Calculated properties

Task: estimate the transition-state theory on r2SCAN+rVV10 result for the reaction Ru(tmm)(CO)3 → Ru(tmm)(CO)2* + CO (Ru(tmm)(CO)3 = tricarbonyl(trimethylenemethane)ruthenium) at a full inhibitor layer of ethanol (bound by EtOH + OH* → C2H5O* + H2O; 3.4 per nm²), less one molecule per cell, on amorphous MoO3 with 4.1 OH per nm² (a model of molybdenum's native oxide) (1.46 nm² cell, gas at 10 Pa) (remark: not checked against measurements; from a constrained structure, not a true saddle; one patch of a glass that a learned potential made; with estimated vibrations).
Answer: log10 of the net rate per site in s⁻¹, ignoring competing reactions (150 °C) -11.7, log10 of the net rate per site in s⁻¹, ignoring competing reactions (250 °C) -9.4 and log10 of the net rate per site in s⁻¹, ignoring competing reactions (350 °C) -7.8

Task: estimate the transition-state theory on rev-vdW-DF2//r2SCAN+rVV10 result for the reaction Mo(MeCp)(CO)2(NO) → O* + C8H7MoNO2* (Mo(MeCp)(CO)2(NO) = dicarbonyl(methylcyclopentadienyl)(nitrosyl)molybdenum) at a full inhibitor layer of aniline (bound by aniline → C6H6N* + ½ H2; 2.7 per nm²), less one molecule per cell, on clean W(110) surface (at a gas pressure of 10 Pa, in a 1.48 nm² simulation cell) (remark: not checked against measurements; an upper limit; with estimated vibrations).
Answer: log10 of the net rate per site in s⁻¹, ignoring competing reactions (150 °C) 4.2, log10 of the net rate per site in s⁻¹, ignoring competing reactions (250 °C) 4.2 and log10 of the net rate per site in s⁻¹, ignoring competing reactions (350 °C) 4.1

Q: What does transition-state theory on ωB97M-V//r2SCAN+rVV10 give for the reaction O-H* + HfCpCl3 → O-Hf(C5H5)Cl2* + HCl (HfCpCl3 = trichloro(cyclopentadienyl)hafnium) at a full inhibitor layer of aniline (bound by aniline + OH* → C6H6N* + H2O; 4.2 per nm²) on amorphous HfO2 with 6.7×10¹⁴ OH/cm² (at a gas pressure of 10 Pa, in a 1.19 nm² simulation cell) (remark: not checked against measurements; a higher saddle may lie on the way; from a constrained structure, not a true saddle; one patch of a glass that a learned potential made; the products lie above the transition state; with estimated vibrations)?
A: The log10 of the net rate per site in s⁻¹, ignoring competing reactions (150 °C) is -23.0, the log10 of the net rate per site in s⁻¹, ignoring competing reactions (250 °C) is -19.1 and the log10 of the net rate per site in s⁻¹, ignoring competing reactions (350 °C) is -16.4.

Task: estimate the transition-state theory on optB88-vdW//r2SCAN+rVV10 result for the reaction HfCp2Me2 → Hf(C5H5)2Me* + Me* (HfCp2Me2 = bis(cyclopentadienyl)dimethylhafnium) at a full inhibitor layer of 3-hexyne (bound by hexyne → C6H9* + ½ H2; 2.7 per nm²) on clean Cu(111) surface (at a gas pressure of 10 Pa, in a 1.48 nm² simulation cell) (remark: not checked against measurements; a product has no bond to the surface, and might desorb; from a constrained structure, not a true saddle; the inhibitors move aside, over an unknown barrier; the product can fall back, so it assumes a further step that takes 1 s; with estimated vibrations).
Answer: log10 of the net rate per site in s⁻¹, ignoring competing reactions (150 °C) -25.0, log10 of the net rate per site in s⁻¹, ignoring competing reactions (250 °C) -23.0 and log10 of the net rate per site in s⁻¹, ignoring competing reactions (350 °C) -21.5

Task: estimate the transition-state theory on HSE06-D3(BJ)//r2SCAN+rVV10 result for the reaction O-H* + Mo(PhEt)2 → O-Mo(PhEt)(PhEt·H)* (Mo(PhEt)2 = bis(ethylbenzene)molybdenum) on 4H-SiC(0001), with one OH on each top Si atom (0.98 nm² cell, gas at 10 Pa) (remark: r2SCAN+rVV10 missed its lab check on sticking probabilities; a lower path may exist; an electron probably moves on adsorption; crowded by its periodic images; on the hexagonally stacked one of this polytype's two terraces; the path runs on past a lower product; the product can fall back, so it assumes a further step that takes 1 s; with estimated vibrations).
Answer: log10 of the net rate per site in s⁻¹, ignoring competing reactions (150 °C) -30.7, log10 of the net rate per site in s⁻¹, ignoring competing reactions (250 °C) -27.5, log10 of the net rate per site in s⁻¹, ignoring competing reactions (350 °C) -25.3 and log10 of the net rate per site in s⁻¹, ignoring competing reactions (450 °C) -23.7

Q: What does transition-state theory on rev-vdW-DF2//r2SCAN+rVV10 give for the reaction EtOH → OEt* + H* (by O-H scission, on the surface's metal atoms; EtOH = ethanol) on bare cubic-phase TaN(100) with a distortion (at a gas pressure of 10 Pa, in a 1.54 nm² simulation cell) (remark: this method missed its lab check on sticking probabilities; a structure isn't fully relaxed; its electronic state is in doubt; the ideal slab's distortion is peculiar to this cell)?
A: The log10 of the net rate per site in s⁻¹, ignoring competing reactions (150 °C) is 4.6, the log10 of the net rate per site in s⁻¹, ignoring competing reactions (250 °C) is 4.4, the log10 of the net rate per site in s⁻¹, ignoring competing reactions (350 °C) is 4.0 and the log10 of the net rate per site in s⁻¹, ignoring competing reactions (450 °C) is 3.6.

Task: estimate the transition-state theory on HSE06-D3(BJ)//r2SCAN+rVV10 result for the reaction [C2F3O2]* + HfCp(NMe2)3 → NMe2* + [C2F3O2]Hf(C5H5)(NMe2)2 (HfCp(NMe2)3 = (cyclopentadienyl)tris(dimethylamido)hafnium) at a full inhibitor layer of CF3COOH (bound by CF3COOH + OH* → C2O2F3* + H2O; 3.4 per nm²), less one molecule per cell, on amorphous SiO2 with 4.1×10¹⁴ OH/cm² (at a gas pressure of 10 Pa, in a 1.45 nm² simulation cell) (remark: not checked against measurements; one patch of a glass that a learned potential made; the slab has a lower form; with estimated vibrations).
Answer: log10 of the net rate per site in s⁻¹, ignoring competing reactions (150 °C) -16.8, log10 of the net rate per site in s⁻¹, ignoring competing reactions (250 °C) -14.3 and log10 of the net rate per site in s⁻¹, ignoring competing reactions (350 °C) -12.5

Task: estimate the transition-state theory on HSE06-D3(BJ)//r2SCAN+rVV10 result for the reaction C10H23Si* + H2 → C10H24Si + H* at a full inhibitor layer of (dimethylamino)dimethyl(octyl)silane (bound by SiMe2(nOct)(NMe2) + H* → SiC10H23* + C2H7N; 2.7 per nm²) on amorphous Al2O3 with 7.2×10¹⁴ OH/cm² (at a gas pressure of 10 Pa, in a 1.11 nm² simulation cell) (remark: r2SCAN+rVV10 missed its lab check on layers' densities and losses; a lower path may exist; crowded by its periodic images; includes a surface proton's move; one patch of a glass that a learned potential made; other bonds change too; the loss may only thin the layer; the slab has a lower form; with estimated vibrations).
Answer: log10 of the net rate per site in s⁻¹, ignoring competing reactions (150 °C) -24.5, log10 of the net rate per site in s⁻¹, ignoring competing reactions (250 °C) -19.4, log10 of the net rate per site in s⁻¹, ignoring competing reactions (350 °C) -15.9 and log10 of the net rate per site in s⁻¹, ignoring competing reactions (450 °C) -13.4